Crystal; System; Functional; Remark; ¹⁷O quadrupolar coupling constant C_Q [MHz]
underdense amorphous InGaZnO4 of density 5.53 g/cm³; O atom (bonded to 2 In and 1 Ga at 1.91 to 2.06 Å), quenched sample no. 2, free of defects; HSE06 on r²SCAN geometries; "such values missed their lab check; a learned potential made the glass"; 5.66